| Compound | System | Theory | Remark | ΔH_298K of reaction [kJ mol⁻¹] |
|---|---|---|---|---|
| gas-phase reaction Al(Me-amd)Cl2 → Al(CH3NC(CH3)NCH2)Cl2 + H | Me-amd: N,N'-dimethylacetamidinate | r2SCAN+rVV10//PBE0-D3(BJ) | not checked against measurements | 347.6 |
| the gas-phase reaction Al(CH2CHCH2)Cl2 → AlCl2 + CH2CHCH2 | - | RPBE//PBE0-D3(BJ) | not checked against measurements | 221.6 |